Calculated properties

- Sr2ZrO4 [Pbam], (010) surface, 5.1 Å film: HSE06+BSE binding energy E<sub>b</sub> of the lowest-energy direct exciton 1.427 eV, energy of the lowest optically active exciton 2.707 eV
- CuBaSeF(100) surface [P4/nmm, no. 129], 4.2 Å thin film: HSE06+BSE binding energy E<sub>b</sub> of the lowest-energy direct exciton 1.291 eV, energy of the lowest optically active exciton 0.708 eV